DFT-HSE06 predicts that PuMgNaCl6 (P-31c) has a calculated direct band gap of 3.67 eV.
DFT-HSE06 predicts that AlGa2Te3 (C2/m) has a calculated direct band gap of 1.64 eV, a calculated E_gap with SO coupling of 1.57 eV and a calculated lowest direct energy gap with spin–orbit effects of 1.57 eV.
DFT-HSE06 gives PS5Cl (P1) a calculated direct band gap of 3.49 eV and a calculated E_gap with SO coupling of 3.31 eV.
DFT-r2SCAN predicts that GaNaSiO4 (P63) has a calculated direct band gap of 4.69 eV.
r2SCAN+rVV10 predicts that NaP15 (P-1) has a calculated direct band gap of 1.67 eV.
DFT-HSE06 predicts that K2CdCl3F (Immm) has a calculated direct band gap of 5.40 eV and a calculated E_gap with SO coupling of 5.06 eV.
DFT-HSE06 predicts that Pd2AuF11 (Ibam) has a calculated direct band gap of 2.48 eV, a calculated E_gap with SO coupling of 2.52 eV and a calculated lowest direct energy gap with spin–orbit effects of 2.52 eV.
DFT-HSE06 gives Cs3Li2PbF9 (P-3m1) a calculated direct band gap of 4.55 eV, a calculated E_gap with SO coupling of 4.49 eV and a calculated lowest direct energy gap with spin–orbit effects of 4.49 eV.